{"compound": "Mn3Co2Ni7", "space_group": "No. 10", "system": "-1.6% biaxial strain in the (001) plane", "method": "MEAM (force field)", "V/N [Å3/atom]": 11.1}
{"compound": "NbZr2O6", "space_group": "No. 164", "method": "MACE-MPA-0 (machine-learned potential)", "V/N [Å3/atom]": 11.1}
{"compound": "LiTiCo6C2", "space_group": "No. 123", "method": "r²SCAN", "remark": "doubtful", "V/N [Å3/atom]": 10.6}
{"compound": "HfCrCSi", "space_group": "No. 160", "system": "at 6 GPa", "method": "r²SCAN", "V/N [Å3/atom]": 12.7}